First-principles data

Mg4ZnSTeSe3 (No. 1) by SCAN0 (remark: doubtful: it includes the strain energy of another functional's geometry) -> energy relative to the composition-weighted average of Mg4ZnSSe4 and Mg4ZnSTe4 in their P1 forms 16.08 meV/atom